DFT results

| Formula | Symmetry | System | Method | Remark | Result |
|---|---|---|---|---|---|
| Ge4 Ni3 Pd1 Pt4 | I-42m | - | GGA-PBEsol | - | D(E) averaged from about 0.4 eV below to about 0.4 eV above E_F 0.237 states/eV per atom; PtNiGe–PtPdGe mixing energy (P4/nmm endmembers as reference) 11.21 meV atom⁻¹ |
| Fe2 Te1 | P-3m1 | Ru atom occupying a Fe lattice site (10-fold site), 1-in-16 replacement | HSE06+D3(BJ) | - | D(E) averaged from about 0.4 eV below to about 0.4 eV above E_F 0.226 states/eV per atom; electron spin polarization in an energy window around E_F -22.04 %; total spin moment per cell 46.97 μB; maximum site-projected spin moment 3.234 μB |
| YAlO3 perovskite | - | B atom occupying an Al lattice site, 1-in-8 replacement | r²SCAN | - | substitution energy E_sub 3.77 eV |
| As1 Li3(0001) | P63/mmc | 3.9 Å thick layer | G0W0+BSE | - | binding energy E_b of the lowest-energy direct exciton 0.913 eV; first bright exciton energy E_X 1.723 eV |
| breyite (CaSiO3) | P-1 | Na substituting for Ca (site 3 of 3), 1 in 6 | SOGGA | - | substitution energy E_sub 5.04 eV |
| VOF3 | Cmc21 | - | mBEEF | doubtful: it includes the strain energy of another functional's geometry | heat of formation -2.79 eV atom⁻¹ |
| Al1 As1 Ga5 Sb5 | P3m1 | Ge atom occupying a Ga lattice site (site 2 of 5), 1-in-15 replacement | r²SCAN | - | a-axis length 4.295 Å; length of lattice vector c 21.12 Å; mean dopant-site bond length (CN = 4) 2.688 Å; relative variation of the volume per atom 0.521 % |
| As1 S2 Sc3 | C2/m | Ge atom occupying an As lattice site, 1-in-5 replacement | r2SCAN+SOC | doubtful: it includes the strain energy of another functional's geometry | substitution energy E_sub 1.11 eV |